First-principles data

formula  symmetry  system  method  remark  result
triclinic Si$_7$C$_3$Ge$_4$  P1  substitutional bismuth impurity at the silicon site (BiSi) (site 6 of 7), 1-in-14 replacement  r²SCAN  -  substitution energy 1.81 eV
tetragonal TlCuS  P4/nmm  substitutional nitrogen impurity at the sulfur site (NS), 1-in-8 replacement  rVV10  -  theoretical widest gap near the Fermi level 0.220 eV; theoretical gap between filled and empty levels 0.000 eV
tetragonal Co$_2$B (dicobalt boride)  I4/mcm  -  PBEsol+DMFT  -  largest lasting moment of a d shell in the paramagnet 0.435 μB; largest instantaneous moment of a d shell 1.483 μB; mass enhancement of the quasiparticles 1.745
monoclinic ordered NbWS$_{1.5}$Se$_{2.5}$  Pm  substitutional arsenic impurity at the selenium site (AsSe) (site 1 of 5), 1-in-10 replacement  r2SCAN+D3(BJ)  -  density of states within about 0.4 eV of the Fermi level 0.427 states/eV per atom
W3P2N  P-62c  -  SevenNet-l3i5 (machine-learned potential)  doubtful: the cell and its end members may not have kept one structure  energy of mixing from WN and WP in the P-6m2 structure 163.2 meV/atom
ordered Hf$_{0.75}$Ti$_{0.25}$SSe  -  substitutional yttrium impurity at the hafnium site (YHf) (site 2 of 3) in a sheet, 1-in-9 replacement  r2SCAN+D3(BJ)  doubtful  work function 6.39 eV
rhombohedral Hf$_6$InN  R$\bar{3}$  -  r2SCAN+SOC  doubtful: it includes the strain energy of another functional's geometry  formation energy -0.55 eV/atom
La3Au2Ag3  P31m  -  HSEsol  -  density of states within about 0.4 eV of the Fermi level 0.613 states/eV per atom
orthorhombic Au$_3$Ag  Cmmm  neutral gold vacancy defect (VAu) (next to 4 Ag and 8 Au), Au-rich environment, 32 atoms per supercell  GGA-PBEsol  -  formation energy 0.84 eV
cubic MnCo$_2$Ge  Fm$\bar{3}$m  substitutional indium impurity at the cobalt site (InCo), 1-in-16 replacement  GGA-PBEsol  doubtful: the average over energy may be far from the value at the Fermi level itself, and can even change the other way  spin polarisation near the Fermi level 40.15 %
L12 PtNi$_3$  -  substitutional arsenic impurity at the platinum site (AsPt), 1-in-8 replacement  PBEsol+DMFT  -  largest lasting moment of a d shell in the paramagnet 0.298 μB; largest instantaneous moment of a d shell 1.052 μB
tetragonal TiVRu  I4mm  -  r²SCAN  -  lattice constant a 3.005 Å; lattice constant c 9.379 Å